First-principles data

formula	system	method	remark	result
Ru(Me-amd)2(CO)2 adsorbed on Ru(0001) precovered with 12.6 Si per nm²	1.59 nm² cell, Me-amd: N,N'-dimethylacetamidinate	rev-vdW-DF2	this method missed its lab check on clean surfaces; the surface itself rearranges; an adsorbed state may be short-lived; the layer has a lower arrangement that the search missed; the search may have missed a lower arrangement of the layer	adsorption energy (negative if bound) -0.89 eV
MoCp(CO)2(NO) adsorbed on Mo(110)	-	optB88-vdW//rev-vdW-DF2	the same calculation in rev-vdW-DF2 missed its lab check; some starts fell apart, so it may be short-lived	adsorption energy (negative if bound) -5.96 eV; formation energy (against Mo(s), CH4(g), H2O(g), NH3(g) and H2(g)) 5.46 eV
EtOH adsorbed on hydroxylated monoclinic ZrO2(-111), with 4.5 bridging OH per nm²	coverage 0.75 per nm², intact	ωB97M-V//r²SCAN+rVV10	not checked against measurements; a bond of the surface opens	adsorption energy (negative if bound) -1.35 eV
W(CO)6(ads) on a-SiO2, Si-CH3 site density 4.1 /nm²	coverage 0.69 per nm², intact	r²SCAN+rVV10	not checked against measurements; one small patch, and a learned potential made the glass	adsorption energy (negative if bound) -0.56 eV
HCl adsorbed on GaN(0001) with 3/4 ML F (three F per four top Ga atoms)	coverage 0.95 per nm², intact	ωB97M-V//r²SCAN+rVV10	not checked against measurements; the slab has an unscreened polarization field; at best metastable, as a reacted form is lower in r2SCAN+rVV10	adsorption energy (negative if bound) -0.17 eV
SiMe3(NEt2) adsorbed on hydroxylated monoclinic HfO2(-111), with 2.3 terminal OH and 2.3 bridging OH per nm²	coverage 0.76 per nm², intact	ωB97M-V//r²SCAN+rVV10	not checked against measurements	adsorption energy (negative if bound) -1.10 eV
HNMe2 adsorbed on a free monolayer of MoS2, with one top S in 16 missing	coverage 0.72 per nm², intact	ωB97M-V//r²SCAN+rVV10	not checked against measurements	adsorption energy (negative if bound) -0.42 eV
adsorbed HCOOH on a-Si2N2O with coverages of 1.7 nm⁻² NH2, 3.4 nm⁻² OH and 3.4 nm⁻² NH	coverage 0.85 per nm², intact	r²SCAN+rVV10	not checked against measurements; one small patch, and a learned potential made the glass; the surface is metastable, as it has a lower form	adsorption energy (negative if bound) -0.96 eV
1,3-dimethylimidazol-2-ylidene adsorbed on W(110), with half a layer of O in threefold hollows (2×1)	coverage 0.88 per nm², intact	r²SCAN+rVV10	not checked against measurements	adsorption energy (negative if bound) -1.92 eV
MeOH adsorbed on amorphous Al2O3 with 7.2 F per nm²	coverage 0.90 per nm², intact	rev-vdW-DF2//r²SCAN+rVV10	not checked against measurements; one small patch, and a learned potential made the glass; the surface is metastable, as it has a lower form	adsorption energy (negative if bound) -1.44 eV
SiCl2I2 adsorbed on Si-terminated NbSi2(10-12)	-	r²SCAN+rVV10//rev-vdW-DF2	the same calculation in rev-vdW-DF2 missed its lab check	adsorption energy (negative if bound) -0.69 eV; formation energy (against HCl(g), SiH4(g), HI(g) and H2(g)) -3.67 eV
BI3/Cu(111) adsorption system	-	r²SCAN+rVV10//rev-vdW-DF2	the same calculation in rev-vdW-DF2 missed its lab check; some starts fell apart, so it may be short-lived	adsorption energy (negative if bound) -2.50 eV; formation energy (against HI(g), BH3(g) and H2(g)) -4.18 eV
SiCl3F adsorbed on Si-terminated MnP-type RhSi(011) (axes b < a < c)	-	r²SCAN+rVV10//rev-vdW-DF2	the same calculation in rev-vdW-DF2 missed its lab check	adsorption energy (negative if bound) -0.49 eV; formation energy (against HF(g), SiH4(g), HCl(g) and H2(g)) -4.35 eV
W(NtBu)2(NMe2)2 adsorbed on amorphous Si3N4 with 4.3 NH2 and 4.3 NH per nm²	coverage 0.43 per nm², intact	HSE06-D3//r²SCAN+rVV10	not checked against measurements; partly dissociated, with a bond stretched by over 18%; one small patch, and a learned potential made the glass; the surface is metastable, as it has a lower form; a bond of the surface opens	adsorption energy (negative if bound) -1.55 eV
MeOH adsorbed on bare C54-TiSi2(001)	coverage 0.64 per nm², intact	RPBE	not checked against measurements; the thin slab distorts; the surface is metastable, as it has a lower form	adsorption energy (negative if bound) -0.57 eV
SiHMe3 adsorbed on bare bixbyite In2O3(111)	coverage 0.56 per nm², intact	ωB97M-V//r²SCAN+rVV10	not checked against measurements; at best metastable, as a reacted form is lower in r2SCAN+rVV10	adsorption energy (negative if bound) -0.84 eV
N2 adsorbed on Al-terminated theta-CuAl2(001)	-	rev-vdW-DF2	this method missed its lab check; the surface itself rearranges	adsorption energy (negative if bound) -0.45 eV; formation energy (against NH3(g) and H2(g)) 1.24 eV
H2S/fluorinated β-Ga2O3(010) (F_t 2.9 nm⁻², F_br 8.7 nm⁻²)	coverage 0.73 per nm², intact	rev-vdW-DF2//r²SCAN+rVV10	not checked against measurements; the surface is metastable, as it has a lower form	adsorption energy (negative if bound) -1.13 eV
H2S adsorbed on bare Ge(111), with adatoms and rest atoms (2×2)	coverage 0.60 per nm², intact	RPBE-D3//r²SCAN+rVV10	the same calculation in r2SCAN+rVV10 missed its lab check; at best metastable, as a reacted form is lower in r2SCAN+rVV10	adsorption energy (negative if bound) -0.28 eV
cyclo[CH(CH2CH3)CH2CH2CH2CH2] adsorbed on Co(0001)	-	r²SCAN+rVV10//rev-vdW-DF2	the same calculation in rev-vdW-DF2 missed its lab check	adsorption energy (negative if bound) -0.84 eV; formation energy (against CH4(g) and H2(g)) 4.43 eV
CH3 adsorbed on Al-terminated RuAl(100) precovered with 5.6 CH3 per nm²	1.07 nm² cell	r²SCAN+rVV10//rev-vdW-DF2	the same calculation in rev-vdW-DF2 missed its lab check on clean surfaces; the layer rearranges into a higher form than its reference, and a lower one may exist	adsorption energy (negative if bound) -1.76 eV; change in adsorption energy from the clean surface (positive if weaker) 0.36 eV
PF3 adsorbed on Rh(111) with an Cl precoverage of 6.0 nm⁻²	1.01 nm² cell	RPBE//rev-vdW-DF2	the same calculation in rev-vdW-DF2 missed its lab check on clean surfaces	adsorption energy (negative if bound) -0.74 eV; change in adsorption energy from the clean surface (positive if weaker) 0.46 eV
HI on Si-terminated tetragonal MoSi2(112) with 7.3 preadsorbed Si atoms/nm²	1.24 nm² cell	optB88-vdW//rev-vdW-DF2	the same calculation in rev-vdW-DF2 missed its lab check on clean surfaces; an adsorbed state may be short-lived; the search may have missed a lower arrangement of the layer	adsorption energy (negative if bound) -0.51 eV
aniline adsorbed on Si(100)-(2×1), with one F on each dimer atom	coverage 0.85 per nm², intact	rev-vdW-DF2//r²SCAN+rVV10	not checked against measurements	adsorption energy (negative if bound) -0.46 eV